crystal  symmetry  theory  result
CePmO2Te  I4mm, #107  r2SCAN meta-GGA  magnitude of the Ce spin magnetic moment with spin-orbit coupling, excluding Pm 4f moments 0.87 μB; total spin moment including spin-orbit coupling, without the Pm 4f contribution 0.99 μB per formula unit
Na2TaNbSe4  P-6m2  r2SCAN meta-GGA  ΔE(VB1–VB2) 0.59 eV
BaAuSb2  Cmcm  r2SCAN+rVV10  imaginary part of the interband dielectric function at 3 eV 13; imaginary part of the interband dielectric function at 5 eV 6.6
Cs2CeNi3S6  Fmmm, #69  r2SCAN+rVV10  calculated lowest direct bandgap 0.72 eV
Pt2Ge5  C2/c  r2SCAN meta-GGA  occupation n_5d per Pt atom 8.8; E_F-referenced center of mass of the occupied Pt 5d partial DOS -4.40 eV; occupation n_4s per Ge atom 1.5; E_F-referenced center of mass of the occupied Ge 4s partial DOS -8.44 eV; occupation n_4p per Ge atom 2.5; E_F-referenced center of mass of the occupied Ge 4p partial DOS -4.14 eV
Ba2Pt4In3Sb  P-4m2, #115  r2SCAN meta-GGA  calculated energy band gap 0.00 eV
K3SbI6  P21/c  r2SCAN+rVV10  average atomic basin volume of potassium from Bader analysis 22.9 Å3; average atomic basin volume of antimony from Bader analysis 22.9 Å3; average atomic basin volume of iodine from Bader analysis 55.2 Å3
GaCmO3  Pnma, #62  r2SCAN meta-GGA  hole eff. mass (b direction) 5.6 m_e; hole effective mass along a 6.7 m_e; hole eff. mass (c direction) 8.1 m_e